Computed values

Cu4Mn2SnPtS8 (#38) by MACE-MPA-0 (machine-learned potential) (remark: doubtful) => alloy formation enthalpy from the I-42m parent compounds Cu2MnSnS4 and Cu2MnPtS4 0.926 meV/atom